According to HSE06 (partly with r2SCAN force constants) + T-matrix and Boltzmann transport, Mg on Ga's site in ZnInGaO4 (R3m) (ordered model, charge -1, no free-carrier scattering, 1e20 defects/cm³, averaged over directions) (remark: the same calculation in r2SCAN missed its lab check on dopants that give free carriers; the defect's scattering is probably a little low; the real, disordered material conducts heat much less well; probably a little high, from the phonon mesh) has a suppression of the phonon thermal conductivity at 300 K of 4.1 % and a 300 K thermal resistivity rise due to defects of 1.7 m K/kW.

At the HSE06 hybrid DFT level, fluorine replacing oxygen next to a vacant oxygen site in monoclinic HfO$_2$ (P2$_1$/c, monoclinic) (first O site 4-coordinate by Hf, mean 2.20 Å, second O site 3-coordinate by Hf, mean 2.08 Å, spin-only moments 1 μB (charge +2) and 0 μB (charge +1), charge +2 in a higher-lying local minimum) (remark: the pair isn't bound at some charges; the host also self-traps holes; such values missed their lab check) shows a full width at half maximum of the emission band at 0 K for hole capture at charge +1 of 0.49 eV.

According to r2SCAN+rVV10, w-ZnO:Mg with Mg at 16.7% of cation sites (unstressed, disorder represented by a single Zn$_{40}$Mg$_8$O$_{48}$ quasirandom cell) has an average Bader charge of Zn of 1.28 e, an average Bader charge of Mg of 1.74 e and an average Bader charge of O of -1.36 e.

At the RPBE//rev-vdW-DF2 level, scission of chemisorbed Ni(CH$_2$CHCH$_2$) into adsorbed Ni and adsorbed CH$_2$CHCH$_2$ on Al/Ni-terminated NiAl(110) shows a forward activation barrier from the adsorbed reactant of 1.56 eV.

According to harmonic transition-state theory on r2SCAN+rVV10//rev-vdW-DF2, the reaction SiN* → N* + Si* on Si-terminated CoSi2(111) (remark: the same calculation in rev-vdW-DF2 missed its lab check on barriers; the surface itself rearranges) has a log10 of the forward rate constant in s⁻¹ at 200 °C of -3.4, a log10 of the forward rate constant in s⁻¹ at 300 °C of -0.6, a log10 of the forward rate constant in s⁻¹ at 400 °C of 1.4 and a 300 °C reverse rate constant per site at unit coverages, log10(k/s⁻¹) of 5.6.

According to r2SCAN+rVV10 on rescaled rev-vdW-DF2 geometries, Sn_Si in TiSi$_2$(111) (C54 phase, Si termination, depth 0.6 Å) (lattice parameters a < b < c) (remark: the same calculation in rev-vdW-DF2 missed its lab check on pure metals; the clean surface is partly reconstructed) has a Sn-for-Si substitution energy vs. α-Sn(s) and Si(s) of 0.16 eV and an E$_{seg}$ (vs. equivalent site 4.4 Å deep, negative when this site is preferred) of -1.19 eV.

According to HISS, germanium replacing gallium next to hydrogen in an interstitial position in GaN (net magnetization 0 μB (q = +2), 1 μB (q = +1), metastable geometry for q = +2) (remark: one charge is never the lowest (negative U); the pair isn't bound at some charges; this method missed its lab check) has a (2+/1+) double donor level above the valence band of 2.73 eV and a (2+/1+) double donor level below the conduction band of 1.33 eV.

At the ωB97M-V//ωB97X-D3(BJ) level, the gas-phase dissociation RuH2(PF3)3⁻ → RuH(PF3)3⁻ + H (remark: not checked against measurements) shows a dissociation energy D_0 of 2.48 eV.

According to r2SCAN+rVV10//rev-vdW-DF2, the reaction HCOOH* → HCOO* + H* on Mo(110) precovered with 7.1 F per nm² (1.12 nm² cell) (remark: not checked against measurements; the layer rearranges into a higher form than its reference, and a lower one may exist) has a reaction energy at infinite separation of the adsorbed species of -0.91 eV.

According to r2SCAN+rVV10, a loss peak (mostly the umbrella of CH3 bonded to Si) in the infrared difference spectrum (after less before, reacting groups only, field normal to the surface, 20 cm-1 line width) of the step SiH2CH3* → SiH* + CH4(g) (at two bonded surface atoms (Si-SiH2CH3 and Si-H)) on Si(110) with adsorbed H covering the rest of the surface (slab model with a cell area of 1.3 nm²) (remark: the product may have lower forms) has a harmonic frequency of 1261 1/cm.

At the ωB97M-V//r2SCAN+rVV10 level, H2 adsorbed on amorphous TiO$_2$ (4.1 OH per nm²) that has undergone O-H* + MoOF$_4$ → O-MoOF$_3$* + HF (1.46 nm² periodic slab model) (remark: not checked against measurements; one patch of a glass that a learned potential made; the reference surface relaxed to a lower form) shows a ΔE$_{ads}$ for the molecularly adsorbed state (negative = stable) of -0.15 eV.

At the r2SCAN meta-GGA level, an O atom (bonded to 2 In and 2 Ga; 3.61 Å from the defect) at interstitial H (charge +1; as a hydroxyl; nearest metals Zn at 2.4 Å, Ga at 2.5 Å, In at 2.6 Å, In at 2.9 Å and Ga at 3.0 Å) in amorphous In-Ga-Zn oxide (In:Ga:Zn = 3:2:1) (remark: such values missed their lab check; a learned potential made the glass) shows a ¹⁷O NMR quadrupolar coupling parameter C_Q of -2.68 MHz and a quadrupolar asymmetry of 0.75.